formula & system & functional & remark & result \\
\hline
gas-phase dissociation Sn(OtBu)4⁻ → Sn(OtBu)3 + OtBu⁻ & - & ωB97M-V//ωB97X-D3(BJ) & not checked against measurements & dissociation energy at 0 K 2.58 eV \\
a free-standing (101) film of 8 cation layers cut from polar orthorhombic (Pca21) HfO2 & polar axis c, with 1 HF taken up on each face per 36 Å² cell & r2SCAN+rVV10 & the same calculation in HSE06 missed its lab check; sensitive to the arrangement of H; the k-mesh can miss a band edge & bulk-referenced ionization potential of the positively polarized surface 6.60 eV; depth of the bulk valence band maximum below the vacuum level of the negative polar face 9.21 eV \\